Calculated properties

Q: What does r²SCAN give for Sc4InAl3 (100) (space group Pmma, #51) (Sc2Al2-terminated, with Sc2InAl beneath and, on the other side, Sc2InAl-terminated, with Sc2Al2 beneath)?
A: The mean surface energy γ is 1.25 J/m^2 and the mean direction-averaged surface stress (tensile positive) is 0.9 N/m.

Q: What does r²SCAN give for Hf3Si2 (110) (space group P4/mbm, #127) (terminated by a half-occupied layer of Si, with Hf beneath and, on the other side, terminated by a half-occupied layer of Si, with Hf2Si2 beneath)?
A: The mean surface energy γ is 2.33 J/m^2 and the mean direction-averaged surface stress (tensile positive) is 2.1 N/m.

Task: estimate the r²SCAN result for Ca5MgIn4 (100) (space group P4/mmm, #123) (terminated by In (out of MgIn4), with 5 Ca beneath and, on the other side, terminated by MgIn3 (out of MgIn4), with 5 Ca beneath).
Answer: mean surface energy γ 0.90 J/m^2 and mean direction-averaged surface stress (tensile positive) 0.3 N/m

Task: estimate the r²SCAN result for YFe4Al8 (101) (space group I4/mmm, #139) (Al-terminated, with Fe2Al2 beneath and, on the other side, Al-terminated, with YFe2Al2 beneath).
Answer: mean surface energy γ 1.82 J/m^2 and mean direction-averaged surface stress (tensile positive) 0.5 N/m

Task: estimate the r²SCAN result for CaIrGe3 (001) (space group I4mm, #107) (Ca-terminated, with Ge beneath and, on the other side, Ir-terminated, with 2 Ge beneath).
Answer: mean surface energy γ 1.38 J/m^2 and mean direction-averaged surface stress (tensile positive) 0.9 N/m

Q: What does r²SCAN give for CuAl2-type Ta2Ni (110) (Ta-terminated, with 2 Ni beneath and, on the other side, terminated by 2 Ta, with Ta beneath)?
A: The mean surface energy γ is 2.96 J/m^2 and the mean direction-averaged surface stress (tensile positive) is 2.8 N/m.

Q: What does r²SCAN give for Ca2FeNi3Ge4 (101) (space group P-4m2, #115) (terminated by 2 Ca, with NiGe beneath and, on the other side, FeGe-terminated, with NiGe beneath)?
A: The mean surface energy γ is 1.30 J/m^2 and the mean direction-averaged surface stress (tensile positive) is 0.8 N/m.

Q: What does r²SCAN give for Ag2Al2TeS3 (110) (space group C2, #5) (Ag-terminated, with S beneath and, on the other side, S-terminated, with Al beneath)?
A: The mean surface energy γ is 0.50 J/m^2, the offset of occupied surface levels above the VB edge is 0.48 eV and the mean direction-averaged surface stress (tensile positive) is -0.5 N/m.

Q: What does r²SCAN give for Cu2ScO4 (11-1) (space group C2/c, #15) (O-terminated, with ScO beneath and, on the other side, O-terminated, with O and 3 Cu beneath)?
A: The mean surface energy γ is 1.46 J/m^2, the offset of occupied surface levels above the VB edge is 0.25 eV and the mean direction-averaged surface stress (tensile positive) is 1.4 N/m.

Q: What does r²SCAN give for Ca2Pt4P3 (101) (space group I-4m2, #119) (Ca-terminated, with Pt, Ca and P beneath and, on the other side, Pt-terminated, with P, Pt, P, Pt and P beneath)?
A: The mean surface energy γ is 1.25 J/m^2 and the mean direction-averaged surface stress (tensile positive) is 1.1 N/m.

Task: estimate the r²SCAN result for the (001) surface of EuPtAs (space group I41md) (ending in Pt over Eu and, on the other side, ending in As over Eu).
Answer: mean surface energy γ 1.43 J/m^2 and mean direction-averaged surface stress (tensile positive) 0.7 N/m

Q: What does r²SCAN give for D022 TiAl3 (001) (TiAl-terminated, with 2 Al beneath and, on the other side, terminated by 2 Al, with TiAl beneath)?
A: The mean surface energy γ is 1.95 J/m^2 and the mean direction-averaged surface stress (tensile positive) is 0.5 N/m.